Within PBEsol, KCaBrI2(010) surface (space group P21/m) (9.2-Å-thick slab) is found to have an ionization potential of 6.09 eV.